Relaxed structures from a DFT study of the W vacancy on Si-terminated C11b WSi2(101)

They can include metastable forms and reference structures, such as a clean host or a free molecule. Learned potentials proposed many of the starting structures, and made any amorphous part.

A slab (Si84W35), relaxed in r2SCAN with the first 48 atoms held:
119
Lattice="9.6342 -8.4386 0 9.6342 8.4386 0 0 0 24" pbc="T T F"
Si 8.029 -6.575 6.5
Si 11.24 -6.575 6.5
Si 3.211 -2.356 6.5
Si 6.423 -2.356 6.5
Si 9.634 -2.356 6.5
Si 12.846 -2.356 6.5
Si 16.057 -2.356 6.5
Si 4.817 1.863 6.5
Si 8.029 1.863 6.5
Si 11.24 1.864 6.5
Si 14.451 1.864 6.5
Si 9.634 6.083 6.5
Si 9.634 -8.411 7.481
Si 4.817 -4.191 7.481
Si 8.029 -4.191 7.481
Si 11.24 -4.192 7.481
Si 14.451 -4.192 7.481
Si 3.211 0.028 7.481
Si 6.423 0.028 7.481
Si 9.634 0.028 7.481
Si 12.846 0.028 7.481
Si 16.057 0.028 7.481
Si 8.028 4.247 7.481
Si 11.24 4.247 7.481
W 9.634 -5.994 8.475
W 4.817 -1.775 8.475
W 8.028 -1.775 8.475
W 11.24 -1.775 8.475
W 14.451 -1.775 8.475
W 3.211 2.444 8.475
W 6.423 2.444 8.475
W 9.634 2.444 8.475
W 12.846 2.444 8.475
W 16.057 2.444 8.475
W 8.028 6.664 8.475
W 11.24 6.664 8.475
Si 6.423 -3.578 9.47
Si 9.634 -3.578 9.47
Si 12.846 -3.578 9.47
Si 1.606 0.641 9.47
Si 4.817 0.641 9.47
Si 8.028 0.641 9.47
Si 11.24 0.641 9.47
Si 14.451 0.641 9.47
Si 17.663 0.641 9.47
Si 6.423 4.861 9.47
Si 9.634 4.861 9.47
Si 12.846 4.861 9.47
Si 8.027 -5.382 10.434
Si 11.245 -5.383 10.443
Si 6.42 -1.166 10.435
Si 9.638 -1.169 10.44
Si 12.85 -1.173 10.443
Si 4.806 3.047 10.448
Si 8.027 3.049 10.441
Si 14.456 3.041 10.44
Si 11.244 3.051 10.44
Si 3.18 -1.159 10.458
Si 16.08 -1.17 10.473
Si 9.641 7.281 10.45
W 9.634 -7.182 11.427
W 4.812 -2.984 11.421
W 8.025 -2.974 11.417
W 11.244 -2.977 11.429
W 14.461 -2.979 11.446
W 6.425 1.238 11.428
W 9.644 1.234 11.435
W 12.84 1.242 11.433
W 16.058 1.242 11.439
W 3.213 1.251 11.42
W 8.042 5.465 11.446
W 11.22 5.458 11.445
Si 6.407 -4.782 12.432
Si 9.647 -4.767 12.442
Si 8.025 -0.563 12.44
Si 11.251 -0.571 12.446
Si 14.457 -0.575 12.44
Si 4.796 -0.55 12.426
Si 12.833 3.645 12.444
Si 6.429 3.654 12.444
Si 9.627 3.651 12.441
Si 12.832 -4.795 12.46
Si 17.741 -0.555 12.541
Si 1.463 -0.534 12.609
Si 3.211 -2.359 13.329
Si 8.081 -6.551 13.377
Si 6.397 -2.359 13.423
Si 9.646 -2.366 13.438
Si 4.813 1.847 13.437
Si 11.208 -6.632 13.453
Si 12.856 -2.387 13.463
Si 16.114 -2.361 13.52
Si 8.031 1.844 13.46
Si 11.24 1.834 13.459
Si 14.463 1.843 13.456
Si 9.632 6.053 13.474
W 8.009 -4.105 14.292
W 3.228 0.061 14.337
W 6.402 0.06 14.324
W 9.639 0.061 14.343
W 12.85 0.059 14.335
W 8.036 4.197 14.311
W 11.223 -4.178 14.366
W 14.463 -4.155 14.358
W 4.791 -4.141 14.35
W 16.061 0.119 14.353
W 11.258 4.282 14.368
Si 4.9 -1.724 15.321
Si 8.019 -1.694 15.273
Si 11.245 -1.712 15.296
Si 14.445 -1.712 15.279
Si 3.236 2.482 15.278
Si 6.404 2.483 15.283
Si 9.659 2.486 15.314
Si 12.839 2.479 15.297
Si 16.042 2.599 15.271
Si 9.559 -5.593 15.537
Si 2.288 -1.979 15.484
Si 17.969 0.835 15.664

A slab (Si105W45), relaxed in r2SCAN with the first 60 atoms held:
150
Lattice="8.0285 -12.6579 0 8.0285 12.6579 0 0 0 24" pbc="T T F"
Si 4.817 -6.575 6.5
Si 8.028 -6.575 6.5
Si 11.24 -6.575 6.5
Si 3.211 -2.356 6.5
Si 6.423 -2.356 6.5
Si 9.634 -2.356 6.5
Si 12.846 -2.356 6.5
Si 1.606 1.864 6.5
Si 4.817 1.864 6.5
Si 8.028 1.863 6.5
Si 11.24 1.863 6.5
Si 14.451 1.864 6.5
Si 6.423 6.083 6.5
Si 9.634 6.083 6.5
Si 8.028 10.302 6.5
Si 8.028 -12.63 7.481
Si 6.423 -8.411 7.481
Si 9.634 -8.411 7.481
Si 4.817 -4.191 7.481
Si 8.028 -4.192 7.481
Si 11.24 -4.192 7.481
Si 3.211 0.028 7.481
Si 6.423 0.028 7.481
Si 9.634 0.028 7.481
Si 12.846 0.028 7.481
Si 4.817 4.247 7.481
Si 8.028 4.247 7.481
Si 11.24 4.247 7.481
Si 6.423 8.466 7.481
Si 9.634 8.466 7.481
W 8.028 -10.214 8.475
W 6.423 -5.994 8.475
W 9.634 -5.994 8.475
W 1.606 -1.775 8.475
W 4.817 -1.775 8.475
W 8.028 -1.775 8.475
W 11.24 -1.775 8.475
W 14.451 -1.775 8.475
W 3.211 2.444 8.475
W 6.423 2.444 8.475
W 9.634 2.444 8.475
W 12.846 2.444 8.475
W 4.817 6.664 8.475
W 8.028 6.664 8.475
W 11.24 6.664 8.475
Si 8.028 -7.797 9.47
Si 3.211 -3.578 9.47
Si 6.423 -3.578 9.47
Si 9.634 -3.578 9.47
Si 12.846 -3.578 9.47
Si 1.606 0.641 9.47
Si 4.817 0.641 9.47
Si 8.028 0.641 9.47
Si 11.24 0.641 9.47
Si 14.451 0.641 9.47
Si 3.211 4.861 9.47
Si 6.423 4.861 9.47
Si 9.634 4.861 9.47
Si 12.846 4.861 9.47
Si 8.028 9.08 9.47
Si 6.423 -9.607 10.443
Si 9.634 -9.607 10.443
Si 4.817 -5.388 10.443
Si 8.028 -5.388 10.443
Si 11.24 -5.388 10.443
Si 3.211 -1.168 10.443
Si 6.423 -1.168 10.443
Si 9.634 -1.168 10.443
Si 12.846 -1.168 10.443
Si 4.817 3.051 10.443
Si 8.028 3.051 10.443
Si 11.24 3.051 10.443
Si 6.423 7.27 10.443
Si 9.634 7.27 10.443
Si 8.028 11.49 10.443
W 8.028 -11.419 11.434
W 6.423 -7.2 11.434
W 9.634 -7.2 11.434
W 4.817 -2.98 11.434
W 8.028 -2.98 11.434
W 11.24 -2.98 11.434
W 3.211 1.239 11.434
W 6.423 1.239 11.434
W 9.634 1.239 11.434
W 12.846 1.239 11.434
W 4.817 5.458 11.434
W 8.028 5.458 11.434
W 11.24 5.458 11.434
W 6.423 9.678 11.434
W 9.634 9.678 11.434
Si 8.028 -9.004 12.448
Si 3.211 -4.784 12.448
Si 6.423 -4.784 12.448
Si 9.634 -4.784 12.448
Si 12.846 -4.784 12.448
Si 1.606 -0.565 12.448
Si 4.817 -0.565 12.448
Si 8.028 -0.565 12.448
Si 11.24 -0.565 12.448
Si 14.451 -0.565 12.448
Si 3.211 3.654 12.448
Si 6.423 3.654 12.448
Si 9.634 3.654 12.448
Si 12.846 3.654 12.448
Si 8.028 7.874 12.448
Si 4.817 -6.59 13.463
Si 8.028 -6.59 13.463
Si 11.24 -6.59 13.463
Si 3.211 -2.37 13.463
Si 6.423 -2.37 13.463
Si 9.634 -2.37 13.463
Si 12.846 -2.37 13.463
Si 1.606 1.849 13.463
Si 4.817 1.849 13.463
Si 8.028 1.849 13.463
Si 11.24 1.849 13.463
Si 14.451 1.849 13.463
Si 6.423 6.068 13.463
Si 9.634 6.068 13.463
Si 8.028 10.287 13.463
W 8.028 -12.582 14.339
W 6.423 -8.363 14.339
W 9.634 -8.363 14.339
W 4.817 -4.143 14.339
W 8.028 -4.143 14.339
W 11.24 -4.143 14.339
W 3.211 0.076 14.339
W 6.423 0.076 14.339
W 9.634 0.076 14.339
W 12.846 0.076 14.339
W 4.817 4.295 14.339
W 8.028 4.295 14.339
W 11.24 4.295 14.339
W 6.423 8.515 14.339
W 9.634 8.515 14.339
Si 8.028 -10.135 15.291
Si 6.423 -5.916 15.291
Si 9.634 -5.916 15.291
Si 1.606 -1.696 15.291
Si 4.817 -1.696 15.291
Si 8.028 -1.696 15.291
Si 11.24 -1.696 15.291
Si 14.451 -1.696 15.291
Si 3.211 2.523 15.291
Si 6.423 2.523 15.291
Si 9.634 2.523 15.291
Si 12.846 2.523 15.291
Si 4.817 6.742 15.291
Si 8.028 6.742 15.291
Si 11.24 6.742 15.291

A slab (Si105W44), relaxed in r2SCAN with the first 60 atoms held:
149
Lattice="8.0285 -12.6579 0 8.0285 12.6579 0 0 0 24" pbc="T T F"
Si 4.817 -6.575 6.5
Si 8.028 -6.575 6.5
Si 11.24 -6.575 6.5
Si 3.211 -2.356 6.5
Si 6.423 -2.356 6.5
Si 9.634 -2.356 6.5
Si 12.846 -2.356 6.5
Si 1.606 1.864 6.5
Si 4.817 1.864 6.5
Si 8.028 1.863 6.5
Si 11.24 1.863 6.5
Si 14.451 1.864 6.5
Si 6.423 6.083 6.5
Si 9.634 6.083 6.5
Si 8.028 10.302 6.5
Si 8.028 -12.63 7.481
Si 6.423 -8.411 7.481
Si 9.634 -8.411 7.481
Si 4.817 -4.191 7.481
Si 8.028 -4.192 7.481
Si 11.24 -4.192 7.481
Si 3.211 0.028 7.481
Si 6.423 0.028 7.481
Si 9.634 0.028 7.481
Si 12.846 0.028 7.481
Si 4.817 4.247 7.481
Si 8.028 4.247 7.481
Si 11.24 4.247 7.481
Si 6.423 8.466 7.481
Si 9.634 8.466 7.481
W 8.028 -10.214 8.475
W 6.423 -5.994 8.475
W 9.634 -5.994 8.475
W 1.606 -1.775 8.475
W 4.817 -1.775 8.475
W 8.028 -1.775 8.475
W 11.24 -1.775 8.475
W 14.451 -1.775 8.475
W 3.211 2.444 8.475
W 6.423 2.444 8.475
W 9.634 2.444 8.475
W 12.846 2.444 8.475
W 4.817 6.664 8.475
W 8.028 6.664 8.475
W 11.24 6.664 8.475
Si 8.028 -7.797 9.47
Si 3.211 -3.578 9.47
Si 6.423 -3.578 9.47
Si 9.634 -3.578 9.47
Si 12.846 -3.578 9.47
Si 1.606 0.641 9.47
Si 4.817 0.641 9.47
Si 8.028 0.641 9.47
Si 11.24 0.641 9.47
Si 14.451 0.641 9.47
Si 3.211 4.861 9.47
Si 6.423 4.861 9.47
Si 9.634 4.861 9.47
Si 12.846 4.861 9.47
Si 8.028 9.08 9.47
Si 6.429 -9.603 10.443
Si 9.628 -9.603 10.443
Si 4.819 -5.39 10.443
Si 8.028 -5.383 10.445
Si 11.238 -5.39 10.443
Si 3.224 -1.17 10.419
Si 6.428 -1.17 10.446
Si 9.629 -1.17 10.446
Si 12.833 -1.17 10.419
Si 4.822 3.048 10.439
Si 8.028 3.044 10.444
Si 11.235 3.048 10.439
Si 6.422 7.263 10.443
Si 9.635 7.263 10.443
Si 8.028 11.484 10.435
W 6.429 -7.196 11.435
W 9.628 -7.196 11.435
W 4.812 -2.979 11.439
W 8.028 -2.984 11.438
W 11.245 -2.979 11.439
W 3.204 1.25 11.43
W 6.42 1.236 11.433
W 9.636 1.236 11.433
W 12.853 1.25 11.43
W 4.821 5.46 11.438
W 8.028 5.452 11.44
W 11.236 5.46 11.438
W 8.028 -11.442 11.495
W 6.443 9.686 11.455
W 9.613 9.686 11.455
Si 1.676 -0.559 12.377
Si 14.381 -0.559 12.376
Si 6.421 3.644 12.449
Si 9.636 3.644 12.449
Si 3.221 3.672 12.444
Si 12.836 3.672 12.444
Si 8.028 -9.013 12.513
Si 3.205 -4.8 12.454
Si 6.416 -4.782 12.461
Si 9.64 -4.782 12.461
Si 12.852 -4.8 12.454
Si 8.028 -0.564 12.46
Si 4.812 -0.545 12.454
Si 11.245 -0.545 12.454
Si 8.028 7.85 12.454
Si 3.202 -2.355 13.322
Si 12.855 -2.355 13.322
Si 8.028 -6.565 13.448
Si 6.412 -2.382 13.44
Si 9.645 -2.382 13.44
Si 1.643 1.916 13.431
Si 14.414 1.916 13.431
Si 4.819 -6.59 13.471
Si 11.238 -6.59 13.471
Si 4.781 1.836 13.487
Si 8.028 1.843 13.462
Si 11.276 1.836 13.487
Si 6.421 6.052 13.479
Si 9.636 6.052 13.479
Si 8.028 10.219 13.508
Si 8.028 -12.643 14.135
W 6.409 -8.328 14.314
W 9.648 -8.328 14.314
W 6.407 0.061 14.347
W 9.65 0.061 14.347
W 4.817 4.273 14.349
W 8.028 4.269 14.346
W 11.24 4.273 14.349
W 4.784 -4.136 14.372
W 8.028 -4.136 14.355
W 11.273 -4.136 14.372
W 3.163 0.057 14.352
W 12.894 0.057 14.352
W 6.392 8.461 14.36
W 9.665 8.461 14.36
Si 6.415 -5.915 15.293
Si 9.642 -5.915 15.293
Si 8.029 -1.702 15.29
Si 3.185 2.517 15.312
Si 6.421 2.498 15.3
Si 9.635 2.498 15.301
Si 12.872 2.517 15.312
Si 4.81 6.675 15.33
Si 8.028 6.714 15.315
Si 11.247 6.675 15.33
Si 4.979 -1.695 15.377
Si 11.078 -1.696 15.377
Si 2.639 -2.236 15.602
Si 13.419 -2.236 15.601

A slab (Si105W44), relaxed in r2SCAN with the first 60 atoms held:
149
Lattice="8.0285 -12.6579 0 8.0285 12.6579 0 0 0 24" pbc="T T F"
Si 4.817 -6.575 6.5
Si 8.028 -6.575 6.5
Si 11.24 -6.575 6.5
Si 3.211 -2.356 6.5
Si 6.423 -2.356 6.5
Si 9.634 -2.356 6.5
Si 12.846 -2.356 6.5
Si 1.606 1.864 6.5
Si 4.817 1.864 6.5
Si 8.028 1.863 6.5
Si 11.24 1.863 6.5
Si 14.451 1.864 6.5
Si 6.423 6.083 6.5
Si 9.634 6.083 6.5
Si 8.028 10.302 6.5
Si 8.028 -12.63 7.481
Si 6.423 -8.411 7.481
Si 9.634 -8.411 7.481
Si 4.817 -4.191 7.481
Si 8.028 -4.192 7.481
Si 11.24 -4.192 7.481
Si 3.211 0.028 7.481
Si 6.423 0.028 7.481
Si 9.634 0.028 7.481
Si 12.846 0.028 7.481
Si 4.817 4.247 7.481
Si 8.028 4.247 7.481
Si 11.24 4.247 7.481
Si 6.423 8.466 7.481
Si 9.634 8.466 7.481
W 8.028 -10.214 8.475
W 6.423 -5.994 8.475
W 9.634 -5.994 8.475
W 1.606 -1.775 8.475
W 4.817 -1.775 8.475
W 8.028 -1.775 8.475
W 11.24 -1.775 8.475
W 14.451 -1.775 8.475
W 3.211 2.444 8.475
W 6.423 2.444 8.475
W 9.634 2.444 8.475
W 12.846 2.444 8.475
W 4.817 6.664 8.475
W 8.028 6.664 8.475
W 11.24 6.664 8.475
Si 8.028 -7.797 9.47
Si 3.211 -3.578 9.47
Si 6.423 -3.578 9.47
Si 9.634 -3.578 9.47
Si 12.846 -3.578 9.47
Si 1.606 0.641 9.47
Si 4.817 0.641 9.47
Si 8.028 0.641 9.47
Si 11.24 0.641 9.47
Si 14.451 0.641 9.47
Si 3.211 4.861 9.47
Si 6.423 4.861 9.47
Si 9.634 4.861 9.47
Si 12.846 4.861 9.47
Si 8.028 9.08 9.47
Si 4.817 -5.39 10.44
Si 8.028 -5.388 10.44
Si 11.24 -5.39 10.44
Si 6.423 -1.168 10.438
Si 9.634 -1.168 10.438
Si 4.808 3.045 10.446
Si 11.249 3.045 10.446
Si 8.028 3.052 10.441
Si 6.421 7.27 10.447
Si 9.636 7.27 10.447
Si 6.421 -9.608 10.45
Si 9.636 -9.608 10.45
Si 3.185 -1.159 10.457
Si 12.872 -1.159 10.457
Si 8.028 11.5 10.454
W 8.028 -11.406 11.426
W 6.422 -7.195 11.429
W 9.635 -7.195 11.429
W 4.821 -2.983 11.426
W 8.029 -2.984 11.43
W 11.236 -2.983 11.426
W 3.217 1.245 11.421
W 6.432 1.238 11.434
W 9.625 1.238 11.434
W 12.84 1.245 11.421
W 4.819 5.456 11.437
W 8.028 5.462 11.44
W 11.237 5.456 11.437
W 6.439 9.678 11.448
W 9.618 9.678 11.448
Si 3.21 -4.794 12.447
Si 6.419 -4.787 12.447
Si 9.638 -4.787 12.447
Si 12.847 -4.794 12.447
Si 4.81 -0.553 12.434
Si 8.028 -0.566 12.442
Si 11.247 -0.553 12.435
Si 6.424 3.652 12.447
Si 9.633 3.652 12.448
Si 8.028 -9.002 12.451
Si 3.186 3.632 12.456
Si 12.871 3.632 12.456
Si 8.028 7.881 12.463
Si 1.506 -0.534 12.571
Si 14.551 -0.534 12.572
Si 3.227 -2.362 13.336
Si 12.83 -2.362 13.336
Si 8.028 -6.583 13.446
Si 6.418 -2.382 13.443
Si 9.639 -2.382 13.443
Si 4.813 1.848 13.445
Si 11.244 1.848 13.445
Si 4.815 -6.596 13.453
Si 11.242 -6.596 13.453
Si 1.483 1.752 13.545
Si 8.028 1.847 13.465
Si 14.573 1.753 13.544
Si 6.42 6.064 13.468
Si 9.637 6.064 13.468
Si 8.028 10.288 13.489
W 6.428 -8.349 14.343
W 9.628 -8.349 14.344
W 8.028 -4.146 14.334
W 3.238 0.06 14.338
W 6.416 0.063 14.338
W 9.64 0.063 14.338
W 12.819 0.06 14.339
W 4.815 4.288 14.34
W 8.028 4.289 14.341
W 11.242 4.288 14.34
W 4.804 -4.149 14.353
W 11.253 -4.149 14.353
W 6.393 8.51 14.358
W 9.664 8.51 14.358
Si 6.416 -5.903 15.285
Si 9.64 -5.903 15.285
Si 4.896 -1.72 15.319
Si 8.028 -1.706 15.286
Si 11.161 -1.72 15.319
Si 3.2 2.506 15.253
Si 6.412 2.513 15.288
Si 9.645 2.513 15.288
Si 12.857 2.506 15.253
Si 4.805 6.707 15.301
Si 8.028 6.741 15.293
Si 11.252 6.707 15.301
Si 8.028 -9.98 15.361
Si 2.252 -1.962 15.466
Si 13.805 -1.962 15.466

A slab (Si105W44), relaxed in r2SCAN with the first 60 atoms held:
149
Lattice="8.0285 -12.6579 0 8.0285 12.6579 0 0 0 24" pbc="T T F"
Si 4.817 -6.575 6.5
Si 8.028 -6.575 6.5
Si 11.24 -6.575 6.5
Si 3.211 -2.356 6.5
Si 6.423 -2.356 6.5
Si 9.634 -2.356 6.5
Si 12.846 -2.356 6.5
Si 1.606 1.864 6.5
Si 4.817 1.864 6.5
Si 8.028 1.863 6.5
Si 11.24 1.863 6.5
Si 14.451 1.864 6.5
Si 6.423 6.083 6.5
Si 9.634 6.083 6.5
Si 8.028 10.302 6.5
Si 8.028 -12.63 7.481
Si 6.423 -8.411 7.481
Si 9.634 -8.411 7.481
Si 4.817 -4.191 7.481
Si 8.028 -4.192 7.481
Si 11.24 -4.192 7.481
Si 3.211 0.028 7.481
Si 6.423 0.028 7.481
Si 9.634 0.028 7.481
Si 12.846 0.028 7.481
Si 4.817 4.247 7.481
Si 8.028 4.247 7.481
Si 11.24 4.247 7.481
Si 6.423 8.466 7.481
Si 9.634 8.466 7.481
W 8.028 -10.214 8.475
W 6.423 -5.994 8.475
W 9.634 -5.994 8.475
W 1.606 -1.775 8.475
W 4.817 -1.775 8.475
W 8.028 -1.775 8.475
W 11.24 -1.775 8.475
W 14.451 -1.775 8.475
W 3.211 2.444 8.475
W 6.423 2.444 8.475
W 9.634 2.444 8.475
W 12.846 2.444 8.475
W 4.817 6.664 8.475
W 8.028 6.664 8.475
W 11.24 6.664 8.475
Si 8.028 -7.797 9.47
Si 3.211 -3.578 9.47
Si 6.423 -3.578 9.47
Si 9.634 -3.578 9.47
Si 12.846 -3.578 9.47
Si 1.606 0.641 9.47
Si 4.817 0.641 9.47
Si 8.028 0.641 9.47
Si 11.24 0.641 9.47
Si 14.451 0.641 9.47
Si 3.211 4.861 9.47
Si 6.423 4.861 9.47
Si 9.634 4.861 9.47
Si 12.846 4.861 9.47
Si 8.028 9.08 9.47
Si 6.415 -9.601 10.443
Si 9.64 -9.598 10.433
Si 4.817 -5.385 10.447
Si 8.026 -5.385 10.441
Si 11.239 -5.384 10.438
Si 6.42 -1.173 10.443
Si 9.631 -1.174 10.44
Si 12.845 -1.174 10.45
Si 4.82 3.045 10.436
Si 8.029 3.044 10.439
Si 11.243 3.047 10.443
Si 6.423 7.269 10.434
Si 9.639 7.27 10.443
Si 8.03 11.499 10.443
Si 3.202 -1.169 10.465
W 8.029 -11.4 11.42
W 6.419 -7.193 11.434
W 9.638 -7.191 11.422
W 4.802 -2.977 11.447
W 8.025 -2.983 11.432
W 11.243 -2.982 11.436
W 3.213 1.245 11.435
W 6.428 1.233 11.432
W 9.629 1.232 11.433
W 12.845 1.239 11.431
W 8.032 5.45 11.424
W 4.82 5.458 11.422
W 11.244 5.457 11.431
W 6.44 9.687 11.449
W 9.602 9.708 11.482
Si 8.026 -8.985 12.434
Si 9.636 -4.781 12.449
Si 12.848 -4.785 12.44
Si 8.023 -0.573 12.439
Si 11.241 -0.579 12.435
Si 14.476 -0.542 12.432
Si 3.224 3.66 12.428
Si 6.429 3.651 12.435
Si 9.636 3.652 12.441
Si 8.029 7.843 12.425
Si 3.212 -4.782 12.453
Si 6.415 -4.782 12.455
Si 4.808 -0.575 12.454
Si 1.61 -0.516 12.471
Si 12.861 3.647 12.457
Si 11.257 -6.572 13.444
Si 14.489 1.833 13.437
Si 1.552 1.883 13.405
Si 4.827 -6.603 13.471
Si 8.025 -6.587 13.451
Si 6.407 -2.381 13.467
Si 9.636 -2.381 13.455
Si 12.886 -2.374 13.51
Si 4.816 1.847 13.456
Si 8.03 1.846 13.453
Si 11.23 1.86 13.452
Si 6.43 6.062 13.452
Si 9.637 6.057 13.46
Si 7.996 10.222 13.482
Si 3.13 -2.353 13.58
W 9.656 -8.331 14.305
W 8.025 -4.152 14.345
W 11.258 -4.144 14.348
W 6.429 0.072 14.338
W 9.626 0.07 14.333
W 12.805 0.096 14.306
W 4.825 4.3 14.322
W 8.03 4.281 14.335
W 11.245 4.282 14.334
W 6.437 8.415 14.312
W 9.617 8.406 14.312
W 6.458 -8.407 14.361
W 4.804 -4.153 14.362
W 3.206 0.144 14.366
Si 15.044 -0.744 14.897
Si 6.43 -5.931 15.303
Si 9.649 -5.912 15.283
Si 4.825 -1.692 15.282
Si 8.03 -1.701 15.29
Si 11.205 -1.706 15.274
Si 6.425 2.522 15.287
Si 9.636 2.522 15.294
Si 12.841 2.48 15.288
Si 3.238 2.571 15.257
Si 4.825 6.706 15.288
Si 8.022 6.671 15.33
Si 11.25 6.696 15.298
Si 0.968 0.476 15.434
Si 8.168 -9.919 15.482

A slab (Si105W44), relaxed in r2SCAN with the first 60 atoms held:
149
Lattice="8.0285 -12.6579 0 8.0285 12.6579 0 0 0 24" pbc="T T F"
Si 4.817 -6.575 6.5
Si 8.028 -6.575 6.5
Si 11.24 -6.575 6.5
Si 3.211 -2.356 6.5
Si 6.423 -2.356 6.5
Si 9.634 -2.356 6.5
Si 12.846 -2.356 6.5
Si 1.606 1.864 6.5
Si 4.817 1.864 6.5
Si 8.028 1.863 6.5
Si 11.24 1.863 6.5
Si 14.451 1.864 6.5
Si 6.423 6.083 6.5
Si 9.634 6.083 6.5
Si 8.028 10.302 6.5
Si 8.028 -12.63 7.481
Si 6.423 -8.411 7.481
Si 9.634 -8.411 7.481
Si 4.817 -4.191 7.481
Si 8.028 -4.192 7.481
Si 11.24 -4.192 7.481
Si 3.211 0.028 7.481
Si 6.423 0.028 7.481
Si 9.634 0.028 7.481
Si 12.846 0.028 7.481
Si 4.817 4.247 7.481
Si 8.028 4.247 7.481
Si 11.24 4.247 7.481
Si 6.423 8.466 7.481
Si 9.634 8.466 7.481
W 8.028 -10.214 8.475
W 6.423 -5.994 8.475
W 9.634 -5.994 8.475
W 1.606 -1.775 8.475
W 4.817 -1.775 8.475
W 8.028 -1.775 8.475
W 11.24 -1.775 8.475
W 14.451 -1.775 8.475
W 3.211 2.444 8.475
W 6.423 2.444 8.475
W 9.634 2.444 8.475
W 12.846 2.444 8.475
W 4.817 6.664 8.475
W 8.028 6.664 8.475
W 11.24 6.664 8.475
Si 8.028 -7.797 9.47
Si 3.211 -3.578 9.47
Si 6.423 -3.578 9.47
Si 9.634 -3.578 9.47
Si 12.846 -3.578 9.47
Si 1.606 0.641 9.47
Si 4.817 0.641 9.47
Si 8.028 0.641 9.47
Si 11.24 0.641 9.47
Si 14.451 0.641 9.47
Si 3.211 4.861 9.47
Si 6.423 4.861 9.47
Si 9.634 4.861 9.47
Si 12.846 4.861 9.47
Si 8.028 9.08 9.47
Si 6.423 -9.602 10.433
Si 9.635 -9.607 10.438
Si 4.817 -5.388 10.444
Si 8.029 -5.388 10.443
Si 11.239 -5.39 10.441
Si 3.215 -1.176 10.447
Si 6.425 -1.175 10.441
Si 9.629 -1.173 10.443
Si 12.832 -1.172 10.415
Si 4.825 3.049 10.438
Si 8.029 3.048 10.443
Si 11.23 3.052 10.434
Si 6.422 7.267 10.441
Si 9.636 7.269 10.443
Si 8.038 11.491 10.445
W 6.425 -7.201 11.43
W 9.636 -7.2 11.433
W 4.807 -2.982 11.445
W 8.033 -2.988 11.435
W 11.242 -2.983 11.437
W 3.213 1.246 11.424
W 6.424 1.232 11.435
W 9.632 1.234 11.433
W 12.845 1.246 11.418
W 4.823 5.461 11.435
W 8.022 5.456 11.436
W 11.238 5.458 11.429
W 8.024 -11.435 11.497
W 6.447 9.692 11.459
W 9.609 9.704 11.473
Si 1.684 -0.553 12.446
Si 4.82 -0.58 12.445
Si 8.033 -0.575 12.445
Si 11.235 -0.556 12.45
Si 14.378 -0.556 12.37
Si 3.22 3.663 12.437
Si 6.43 3.652 12.447
Si 12.822 3.674 12.426
Si 8.043 7.856 12.443
Si 8.034 -8.994 12.453
Si 3.212 -4.786 12.452
Si 6.42 -4.787 12.456
Si 9.64 -4.788 12.463
Si 12.854 -4.799 12.46
Si 9.635 3.648 12.451
Si 12.849 -2.361 13.312
Si 1.662 1.873 13.431
Si 4.827 1.851 13.446
Si 14.357 1.924 13.386
Si 4.815 -6.599 13.468
Si 8.029 -6.594 13.457
Si 11.245 -6.59 13.465
Si 6.405 -2.39 13.456
Si 9.636 -2.394 13.454
Si 8.025 1.841 13.458
Si 11.244 1.831 13.468
Si 6.423 6.054 13.474
Si 9.638 6.051 13.472
Si 8.048 10.238 13.529
Si 3.15 -2.37 13.576
Si 15.91 0.176 14.213
W 6.422 -8.382 14.337
W 9.637 -8.378 14.34
W 8.025 -4.16 14.348
W 3.283 0.113 14.322
W 6.425 0.062 14.336
W 9.635 0.054 14.342
W 12.869 0.053 14.327
W 4.816 4.281 14.341
W 8.027 4.273 14.346
W 9.634 8.403 14.325
W 4.808 -4.167 14.366
W 11.275 -4.148 14.376
W 11.25 4.263 14.352
W 6.413 8.478 14.369
Si 6.421 -5.933 15.306
Si 9.648 -5.916 15.303
Si 4.837 -1.716 15.293
Si 7.991 -1.716 15.295
Si 3.242 2.488 15.32
Si 6.425 2.503 15.304
Si 9.632 2.495 15.296
Si 12.819 2.472 15.322
Si 4.82 6.665 15.33
Si 8.006 6.686 15.326
Si 11.251 6.687 15.3
Si 11.07 -1.691 15.381
Si 8.035 -9.9 15.454
Si 13.427 -2.206 15.578
